Computed values

According to SCAN+rVV10, ordered Mo0.5W0.5O2Cl2 in Pm has a mixing enthalpy with respect to Pmc21 WO2Cl2 and Pmc21 MoO2Cl2 of 2.160 meV per atom.